- Kr (No. 194), +2% strain along the [1-100] axis, no transverse cell relaxation: HSE06+D3 mean distance to the nearest neighbour 4.288 Å, shortest distance from Kr to its first shell of neighbours 4.288 Å, longest distance from Kr to its first shell of neighbours 4.353 Å
- GaIn5As3Sb3 (Pmm2), on the lattice of GaIn5P3Sb3: DFT (PBEsol) mean distance to the nearest neighbour 2.598 Å, mean distance from the As site to its 4 nearest neighbours 2.607 Å
- AuPb (No. 194), same cell size and shape as AuSn: DFT (r2SCAN) mean distance to the nearest neighbour 2.838 Å, mean distance from the Pb site to its 6 nearest neighbours 2.878 Å
- Ge8SiC7 (No. 156), (0001) in-plane biaxial strain of +1.6%, no out-of-plane cell relaxation: r2SCAN+rVV10 mean distance to the nearest neighbour 1.897 Å, shortest distance from C to its first shell of neighbours 1.569 Å, longest distance from C to its first shell of neighbours 1.975 Å
- ZrCuAl (No. 74), same cell size and shape as TiCuAl: DFT (r2SCAN) mean distance to the nearest neighbour 2.605 Å, mean distance from the Zr site to its 16 nearest neighbours 2.947 Å
- ZrTeF2 (No. 59), same cell size and shape as ThTeF2: DFT (r2SCAN) mean distance to the nearest neighbour 2.527 Å, mean distance from the Zr site to its 6 nearest neighbours 2.463 Å
- AgCdPS4 (No. 82), same cell size and shape as NaCdPS4: hybrid DFT (HSE06) mean distance to the nearest neighbour 2.217 Å, mean distance from the Ag site to its 4 nearest neighbours 2.646 Å
- In2Al2NP3 (No. 156), same cell size and shape as Ga2Al2NP3: DFT (r2SCAN) mean distance to the nearest neighbour 2.228 Å
- ZnBi2 (P-3m1), +1.8% shear strain between [1-100] and [0001]: DFT (r2SCAN) mean distance to the nearest neighbour 2.796 Å, shortest distance from Bi to its first shell of neighbours 2.796 Å, longest distance from Bi to its first shell of neighbours 3.066 Å
- H2VO3 (C2/c), spins alternating (001) planes: r2SCAN+D3(BJ) (remark: doubtful) mean distance to the nearest neighbour 1.217 Å
- V2PdCu (No. 123), +4.5% shear, axes [001] and [110]: DFT (r2SCAN) mean distance to the nearest neighbour 2.568 Å, shortest distance from V to its first shell of neighbours 2.568 Å, longest distance from V to its first shell of neighbours 2.733 Å
- Ir5NiGe4 (No. 6), same cell size and shape as Co5NiGe4: DFT (PBEsol) mean distance to the nearest neighbour 2.298 Å, mean distance from the Ir site to its 11 nearest neighbours 2.600 Å